crystal  symmetry  method  result
Ti2PdZn3  Fmmm, no. 69  r2SCAN  ΔHf -0.35 eV per atom
Y2CoRuO6  P21/c  r2SCAN+U shifted to the HSE06 gap  refractive index n along [100] at λ = 589 nm 2.38; real part of the refractive index for E ∥ b at 589 nm 2.51; refractive index at 589 nm normal to the ab plane 2.52
RbAu(N3)4  C2/c, no. 15  HSE06  computed direct band gap 2.74 eV; computed electronic band gap Eg with SOC included 2.66 eV; computed min. direct gap (incl. SOC) 2.77 eV
Ni3IrGa2  P2/m, no. 10  r2SCAN  net magnetic moment μ 0.07 μ_B/atom
Na2CrF4  P21/c, no. 14  r2SCAN+U  site-averaged Cr spin moment (incl. induced contributions) 4 μB
MgCoRuSn  F-43m, no. 216  r2SCAN  C11 217 GPa; C12 95.5 GPa; C44 103 GPa
ZrTi2Co  Cmcm  r2SCAN  mean atomic volume 16.8 A^3/atom
Ni4Pt4Ga  I4/mmm, no. 139  r2SCAN  mean atomic volume 13.1 A^3/atom
Ca4Zn2Ga  R-3m, no. 166  r2SCAN  mean atomic volume 27.8 A^3/atom
MnPd12Sn3  P4/mmm, no. 123  r2SCAN  D(EF) 0.50 per eV per atom
Ti8Se3  C2/m, no. 12  r2SCAN  C46 1.5 GPa
HfGeAs  P4/nmm, no. 129  r2SCAN  shortest Ge–Ge distance 2.59 Å; nearest-neighbour bond length d(Hf–As) 2.75 Å